{"compound": "amorphous HfAl2O5 network", "system": "one Kr atom, at one cell's lowest site, centred 0.84 Å from the nearest atom of the undisturbed glass, closest contact Kr to O 2.70 Å, at rest", "method": "r2SCAN+rVV10", "remark": "a learned potential made the glass; bonds of the glass change", "net Bader charge of the krypton atom [e]": 0.02, "maximum atomic displacement of the glass [angstrom]": 2.82, "strain energy stored in the glass [eV]": 0.77, "strain energy remaining after removal of the gas [eV]": 0.43}
{"compound": "amorphous TiSi2O6", "system": "one Kr atom, at one cell's lowest site, centred 3.21 Å from the nearest atom of the undisturbed glass, closest contact Kr to O 3.25 Å, at rest", "method": "r2SCAN+rVV10", "remark": "a learned potential made the glass", "net Bader charge of the krypton atom [e]": 0.02, "maximum atomic displacement of the glass [angstrom]": 0.04, "strain energy stored in the glass [eV]": 0.00}